Simulation summary

| crystal | space group | functional | net spin moment [μB/atom] |
|---|---|---|---|
| C₂NS₂ | P2/c | r2SCAN+D4 | 0.0 |